Calculations on amorphous Si89Ca11 oxynitride with 52% N with r²SCAN+rVV10 (remark: a learned potential made the glass; this method failed its lab check; its conductivities tend to be low) yield a diffuson thermal conductivity (Allen-Feldman) at 300 K of 1.08 W m⁻¹ K⁻¹ and a thermal diffusivity (300 K) of 0.546 mm²/s. Calculations on a-Si0.7Zn0.24Al0.06O1.73 with r²SCAN+rVV10 (remark: a learned potential made the glass; this method failed its lab check; its conductivities tend to be low) yield a diffuson thermal conductivity (Allen-Feldman) at 300 K of 0.789 W m⁻¹ K⁻¹ and a thermal diffusivity (300 K) of 0.434 mm²/s. With r²SCAN+rVV10, we obtain for amorphous silicon calcium oxynitride (Si0.81Ca0.19O1.455N0.237) (remark: a learned potential made the glass; this method failed its lab check; its conductivities tend to be low) a diffuson thermal conductivity (Allen-Feldman) at 300 K of 0.866 W m⁻¹ K⁻¹ and a thermal diffusivity (300 K) of 0.464 mm²/s. Calculations on amorphous silicon aluminum oxynitride (Si0.62Al0.38O0.525N0.857) with r²SCAN+rVV10 (remark: a learned potential made the glass; this method failed its lab check; its conductivities tend to be low) yield a diffuson thermal conductivity (Allen-Feldman) at 300 K of 1.32 W m⁻¹ K⁻¹ and a thermal diffusivity (300 K) of 0.615 mm²/s. With r²SCAN+rVV10, we obtain for amorphous Ge25Si11Se64 (remark: a learned potential made the glass; this method failed its lab check; its conductivities tend to be low) a diffuson thermal conductivity (Allen-Feldman) at 300 K of 0.154 W m⁻¹ K⁻¹ and a thermal diffusivity (300 K) of 0.123 mm²/s. Calculations on amorphous Ge16Sn12Se72 with r²SCAN+rVV10 (remark: a learned potential made the glass; this method failed its lab check; its conductivities tend to be low) yield a diffuson thermal conductivity (Allen-Feldman) at 300 K of 0.135 W m⁻¹ K⁻¹ and a thermal diffusivity (300 K) of 0.107 mm²/s. With r²SCAN+rVV10, we obtain for amorphous Sn65Al26Mg9 oxide (remark: a learned potential made the glass; this method failed its lab check; its conductivities tend to be low) a diffuson thermal conductivity (Allen-Feldman) at 300 K of 0.877 W m⁻¹ K⁻¹ and a thermal diffusivity (300 K) of 0.348 mm²/s. With r²SCAN+rVV10, we obtain for a-Ti0.85Pb0.15O1.85 (remark: a learned potential made the glass; this method failed its lab check; its conductivities tend to be low) a diffuson thermal conductivity (Allen-Feldman) at 300 K of 0.995 W m⁻¹ K⁻¹ and a thermal diffusivity (300 K) of 0.393 mm²/s. With r²SCAN+rVV10, we obtain for a-Ta0.48Al0.27Hf0.25O2.1 (remark: a learned potential made the glass; this method failed its lab check; its conductivities tend to be low) a diffuson thermal conductivity (Allen-Feldman) at 300 K of 0.725 W m⁻¹ K⁻¹ and a thermal diffusivity (300 K) of 0.312 mm²/s. Calculations on amorphous In84Si16 oxide with r²SCAN+rVV10 (remark: a learned potential made the glass; this method failed its lab check; its conductivities tend to be low) yield a diffuson thermal conductivity (Allen-Feldman) at 300 K of 0.715 W m⁻¹ K⁻¹ and a thermal diffusivity (300 K) of 0.297 mm²/s. Calculations on a-Al0.54Y0.24Si0.17B0.05O1.58 with r²SCAN+rVV10 (remark: a learned potential made the glass; this method failed its lab check; its conductivities tend to be low) yield a diffuson thermal conductivity (Allen-Feldman) at 300 K of 0.986 W m⁻¹ K⁻¹ and a thermal diffusivity (300 K) of 0.435 mm²/s. Calculations on a-Si0.52N0.38O0.1 (density 2.454 g/cm³) with r²SCAN+rVV10 (remark: a learned potential made the glass; this method failed its lab check; its conductivities tend to be low) yield a diffuson thermal conductivity (Allen-Feldman) at 300 K of 0.891 W m⁻¹ K⁻¹ and a thermal diffusivity (300 K) of 0.505 mm²/s.